- BaO₉Sr₂Ti₃ in P4/mmm, neutral titanium vacancy (site 1 of 2), supercell of 30 atoms: DFT-r2SCAN (remark: doubtful: the cell's symmetry or starting geometry may have kept it from a lower structure) average nearest-neighbor outward relaxation at the defect site 0.072 Å, maximum host-atom displacement Δr_max 0.099 Å
- InGaPAs in R3m, neutral As-on-In antisite, under -0.75% of biaxial strain in the (0001) plane (on the ordered crystal's own axes), 28-atom cell: DFT-PBE average nearest-neighbor outward relaxation at the defect site -0.024 Å, maximum host-atom displacement Δr_max 0.109 Å
- TaWMoP3 in P3m1, neutral Ta vacancy, 24-atom cell: DFT-PBEsol average nearest-neighbor outward relaxation at the defect site -0.057 Å, maximum host-atom displacement Δr_max 0.073 Å
- Ga3AlP2As2 in R3m, neutral P-on-Ga antisite (next to 3 As and 1 P), 32-atom cell: DFT-PBEsol average nearest-neighbor outward relaxation at the defect site 0.006 Å, maximum host-atom displacement Δr_max 0.095 Å